Calculated properties

amorphous GaZnO_x (Ga/Zn = 1/1), Ga atom (bonded to 4 O; 3.96 Å from the defect) at interstitial H (charge -1; as a hydroxyl; nearest metals Zn at 2.2 Å, Zn at 2.3 Å, Ga at 2.4 Å, Ga at 2.5 Å and Zn at 2.6 Å) / LAK on r²SCAN geometries (remark: such values missed their lab check; a learned potential made the glass; metals trap two of the electrons; includes a lasting rearrangement of the glass) / ⁷¹Ga quadrupolar coupling constant C_Q -13.3 MHz
amorphous Ga-Zn oxide (Ga:Zn = 5:1), Ga atom (bonded to 4 O; 3.67 Å from the defect) at interstitial H (charge +1; as a hydroxyl; nearest metals Ga at 2.4 Å, Zn at 2.5 Å, Zn at 2.5 Å, Ga at 2.6 Å and Ga at 2.8 Å) / HSE06 on r²SCAN geometries (remark: such values missed their lab check; a learned potential made the glass) / ⁷¹Ga quadrupolar coupling constant C_Q -20.5 MHz
amorphous In-Ga-Zn-O (In:Ga:Zn = 1:2:1), Ga atom (neighbours O at 1.84, 1.89 and 1.91 Å; H at 1.55 Å; nearest metal Zn at 2.95 Å; 1.55 Å from the defect) at an O vacancy holding one H (charge +1; as H on metal; the missing O was bonded to 1 In and 2 Ga; nearest metals Ga at 1.8 Å, Ga at 2.2 Å, In at 3.3 Å, In at 3.4 Å and Ga at 3.5 Å) / r2SCAN meta-GGA (remark: such values missed their lab check; a learned potential made the glass) / ⁷¹Ga quadrupolar coupling constant C_Q -29.0 MHz / ηQ 0.18
amorphous In-Ga oxide (In:Ga = 2:1), Ga atom (bonded to 4 O at 1.82 to 1.95 Å), defect-free, quenched sample 5 / r²SCAN with semicore states (remark: such values missed their lab check; a learned potential made the glass) / ⁷¹Ga quadrupolar coupling constant C_Q 24.6 MHz
amorphous In-Ga-Zn-O (In:Ga:Zn = 2:3:1), Ga atom (bonded to 4 O at 1.81 to 1.86 Å), undefected host, quenched structure no. 5 / r²SCAN with semicore states (remark: such values missed their lab check; a learned potential made the glass) / ⁷¹Ga quadrupolar coupling constant C_Q 14.7 MHz
amorphous In-Ga-Zn-O (In:Ga:Zn = 1:3:6), Ga atom (bonded to 4 O; 3.30 Å from the defect) at an O vacancy holding one H (charge +1; as H on metal; the missing O was bonded to 1 Ga and 3 Zn; nearest metals Ga at 1.8 Å, Zn at 2.0 Å, Zn at 2.3 Å, Zn at 2.8 Å and Ga at 3.4 Å) / r2SCAN meta-GGA (remark: such values missed their lab check; a learned potential made the glass) / ⁷¹Ga quadrupolar coupling constant C_Q 14.9 MHz / ηQ 0.32
amorphous InGaO_x (In/Ga = 1/1), Ga atom (bonded to 4 O; 2.35 Å from the defect) at an O vacancy (charge 0; the missing O was bonded to 3 Ga; nearest metals Ga at 1.4 Å, Ga at 1.9 Å, Ga at 2.3 Å, In at 3.4 Å and Ga at 3.7 Å) / LAK on r²SCAN geometries (remark: such values missed their lab check; a learned potential made the glass) / ⁷¹Ga quadrupolar coupling constant C_Q 18.6 MHz
amorphous In-Ga-Zn oxide (In:Ga:Zn = 1:4:1), Ga atom (bonded to 4 O; 3.60 Å from the defect) at interstitial H (charge -1; as H on metal; nearest metals Ga at 1.6 Å, Zn at 2.7 Å, Ga at 3.1 Å, Ga at 3.2 Å and Zn at 3.3 Å) / LAK on r²SCAN geometries (remark: such values missed their lab check; a learned potential made the glass; usually not the lowest form at this charge; the sign means little, as η is near 1) / ⁷¹Ga quadrupolar coupling constant C_Q 12.8 MHz
amorphous InGaO_x (In/Ga = 1/2), Ga atom (bonded to 4 O; 2.78 Å from the defect) at interstitial H (charge -1; as H on metal; nearest metals Ga at 1.6 Å, In at 2.1 Å, Ga at 2.8 Å, Ga at 2.8 Å and Ga at 2.8 Å) / HSE06 on r²SCAN geometries (remark: such values missed their lab check; a learned potential made the glass; usually not the lowest form at this charge) / ⁷¹Ga quadrupolar coupling constant C_Q -10.3 MHz
amorphous GaZnO_x (Ga/Zn = 2/1), Ga atom (bonded to 4 O and 1 H; to 5 O without the defect; 1.77 Å from the defect) at an O vacancy holding two H (charge 0; as two H on metals; the missing O was bonded to 2 Ga and 2 Zn; nearest metals Zn at 1.7 Å, Ga at 2.0 Å, Ga at 2.2 Å, Zn at 2.4 Å and Zn at 3.5 Å) / HSE06 on r²SCAN geometries (remark: such values missed their lab check; a learned potential made the glass) / ⁷¹Ga quadrupolar coupling constant C_Q 23.1 MHz
amorphous InGaZnO4, Ga atom (bonded to 4 O; 3.07 Å from the defect) at an O vacancy with one H 2.3 Å away (charge +1; as H on metal; the missing O was bonded to 1 In, 1 Ga and 2 Zn; the metals nearest to the vacant site are Ga at 2.0 Å, Zn at 2.2 Å, Zn at 2.4 Å, In at 3.0 Å and Ga at 3.1 Å) / LAK on r²SCAN geometries (remark: such values missed their lab check; a learned potential made the glass) / ⁷¹Ga quadrupolar coupling constant C_Q -14.4 MHz
amorphous In-Ga-Zn oxide (In:Ga:Zn = 3:2:1), Ga atom (neighbours O at 1.85, 1.91, 1.99, 2.00 and 2.02 Å; nearest metal In at 3.04 Å; 2.62 Å from the defect) at interstitial H (charge +1; as a hydroxyl; nearest metals In at 2.6 Å, In at 2.6 Å, Ga at 2.6 Å, Ga at 2.7 Å and In at 3.0 Å) / HSE06 on r²SCAN geometries (remark: such values missed their lab check; a learned potential made the glass) / ⁷¹Ga quadrupolar coupling constant C_Q -14.9 MHz / ηQ 0.86